Q: What does PBEsol give for InGaSb₂ (space group P3m1) (+2% biaxial (0001) strain at constant perpendicular cell length) (remark: without LO-TO splitting)?
A: The highest Γ-point phonon frequency is 188 cm⁻¹.